With HSE06 ΔSCF on r²SCAN+rVV10 geometries, we obtain for a surface Zn atom (bonded to H and 3 O; 0.9 Å below the adsorbate-free surface's top heavy atom) beside the adsorbed product of the step SiH3* → SiH2* + H* (earlier: SiH3(NiPr2) dissociates at its bond to NiPr2) on bare wurtzite ZnO(10-10) (coverage 0.75 per nm²) (remark: its lab check passed, but had no case like this; the product may have lower forms) a Zn 2p3/2 chemical shift referenced to the substrate's own Zn 2p3/2 line of 0.56 eV.